First-principles data

antiperovskite Cr3SnN / GGA-PBE / highest magnetic moment on any atom 1.22 Bohr magnetons / Js 0.00 T / absolute value of the spin polarization at EF 0.0 % / energy change from FM to the most stable non-FM ordering -61 meV per magnetic atom
Ca3EuN2I2 (No. 6) / r2SCAN+U, with Eu²⁺ and U = 5 eV / position of the lowest unoccupied 4f level (r2SCAN+U) 10.9 eV / highest filled 4f level in r2SCAN+U 0.5 eV
Cs3Ra2SbBr4 (No. 166) / r2SCAN+rVV10 / density ρ 4.62 g/cm3 / signed distance to the hull of all other phases (positive above) 32 meV atom⁻¹ / E_coh per atom 3.32 eV per atom
CdS2O7 (P212121) / r²SCAN / E_f -1.40 eV per atom
YCo4Ni (No. 191), transition: Curie / PBE force theorem, mean field / Curie temperature TC in the mean-field approximation (force theorem) 1169 K
FeF2 (iron(II) fluoride) (No. 122) / r2SCAN+U / magnetization M 0.00 μ_B/atom [measured: FeF2 (amorphous): saturation moment per atom = 1.3 μB (film, approximate; saturated at high field, below 21 K, magnetization)]
K2LuReH6 (Fm-3m) / r2SCAN+rVV10 / E_f -0.11 eV per atom
RbNa2ScF6 (No. 159) / r²SCAN / E_f -3.49 eV per atom
NaSc2TaC2 (No. 194) / r²SCAN / shear modulus of elasticity 33 GPa / Young's modulus of elasticity 87 GPa
NaYSe2 (No. 166) / HSEsol / calculated energy band gap 2.59 eV
NbI2Cl (P-1) / r2SCAN+D4 / mean atomic volume 30.7 Å^3/atom
HfOS (hafnium oxysulfide) (No. 166) / r²SCAN / magnetization M 0.00 μ_B/atom